When UVN2 in Pnma is calculated with DFT-r2SCAN, the plasma frequency ωp is 0.94 eV, the root-mean-square Fermi velocity is 1.16 ×10⁵ m/s, the figure of merit ρ0λ is 69.1 ×10⁻¹⁶ Ω m², the lowest plasma frequency ωp is 0.80 eV, the Drude plasma energy (maximum over directions) is 1.07 eV and the product of resistivity and electron mean free path along the most favourable axis is 57.0 ×10⁻¹⁶ Ω m².
When Zn2Co3O8 in P-1 is calculated with r2SCAN+U, the elastic stiffness C45 is -3.1 GPa, the elastic stiffness C46 is 6.3 GPa and the elastic stiffness C56 is 30.6 GPa.
When Co2Rh2Ir3 intermetallic in No. 12 is calculated with DFT-r2SCAN, the Co-3d N(EF) per eV per Co atom is 1.15, the Rh-4d N(EF) per eV per Rh atom is 0.86 and the Ir-5d N(EF) per eV per Ir atom is 0.88.
When Cs2AlBSe4 in No. 5 is calculated with r2SCAN+rVV10, the calculated direct gap Eg^dir is 3.38 eV.